DFT results

In2ZrI6 [R-3, #148] by DFT-LDA -> electron band mass 1.38 m₀
CH4N2O [P21212, #18], at 0.5 GPa by DFT-LDA (remark: doubtful) -> electron band mass 3.78 m₀
CdInGaGeN4 [I-4, #82], -3% [100] uniaxial strain by DFT (PBEsol) -> electron band mass 0.09 m₀
Pb2GeSe4 [P21/m, #11] by DFT (PBEsol) -> electron band mass 0.23 m₀
Ge2Bi2S5 [Cm, #8] by DFT (PBEsol) -> electron band mass 0.20 m₀
C4O2S4 [P21/c, #14], at 0.5 GPa by DFT-LDA -> electron band mass 1.83 m₀
Ga6AlPSb6 [Imm2], -2% biaxial strain in the (001) plane by DFT (PBEsol) (remark: doubtful: the gap is so narrow that the bands may be inverted) -> electron band mass 0.03 m₀
krypton (Kr) [Fm-3m, #225] by r2SCAN+D3(BJ) -> electron band mass 0.47 m₀ [lab value: Kr (solid, Fm-3m): electron mass 0.5 m_e (from Wannier series of methyl iodide impurity, impurity absorption spectra)]
pyrite-type GeN2 [Pa-3] by MS2 -> electron band mass 0.52 m₀
C2Cl2FNS [P212121], +1.2% biaxial strain in the (001) plane by HSE06+D3 -> electron band mass 2.89 m₀
zirconium trisulphide (ZrS3) [Cmcm, #63] by GFN1-xTB (tight binding) (remark: doubtful: it relaxed to a cell whose proportions differ from the given one's by over 8%) -> electron band mass 0.58 m₀
Zn4SeTe2S [Cm, #8], +0.8% [001] uniaxial strain by optB88-vdW -> electron band mass 0.10 m₀
MgHgTe2 [Pmn21, #31], +1.5% [010] uniaxial strain by rSCAN -> electron band mass 0.10 m₀
B2SbAs [Cm] by r2SCAN-L -> electron band mass 0.30 m₀
nitronium nitrate (nitrogen(V) oxide) [P63/mmc, #194] by rev-vdW-DF2 -> electron band mass 8.12 m₀
C3H5NS2 [P-1, #2], at 4.5 GPa by r2SCAN meta-GGA -> electron band mass 1.93 m₀
C14H12Cl6Si2 [P-1, #2], at 1.5 GPa by rVV10 -> electron band mass 1.63 m₀
BaLuTe2Br [P4/mmm, #123] by DFT-LDA -> electron band mass 0.19 m₀
LaMoN3 [P21/m, #11] by GAM -> electron band mass 1.32 m₀
Pb3GeSe4 [I4/mmm, #139] by LAK -> electron band mass 0.22 m₀
cesium orthotitanate (Cs4TiO4) [C2/m, #12] by DFT-LDA (remark: doubtful) -> electron band mass 1.74 m₀
LiScSe2 [P3m1, #156] by HSE06 hybrid DFT -> electron band mass 0.82 m₀
Rb2LiNF6 [Fm-3m, #225] by r2SCAN meta-GGA -> electron band mass 1.86 m₀
Sr2AuO2I [R-3m] by MGGAC -> electron band mass 0.58 m₀
C6H6N4O2 [P-1, #2], -1% biaxial strain parallel to (100) by r2SCAN+D3(BJ) (remark: doubtful) -> electron band mass 2.89 m₀
C8H12S4 [P-1, #2], at 0.5 GPa by r2SCAN+D3(BJ) -> electron band mass 2.32 m₀
AgCdAlTe3 [Cm, #8], +0.8% biaxial strain parallel to (001) by MS0 -> electron band mass 0.11 m₀
C16H6F4N2O2 [P21/c, #14] by DFT-LDA -> electron band mass 3.86 m₀
KAlTe2 [P42/m, #84], +1.5% biaxial strain parallel to (001) by DFT (PBEsol) -> electron band mass 0.72 m₀
C8H8OS2 [P-1], +0.5% biaxial strain in the (001) plane by r2SCAN+D3(BJ) -> electron band mass 4.63 m₀
RbKSrCr2O8 [R3m, #160], +1.5% biaxial strain parallel to (0001) by DFT (PBEsol) -> electron band mass 2.74 m₀
Hg2Mg4S3Se3 [P3m1, #156] by GLLB-SC -> electron band mass 0.19 m₀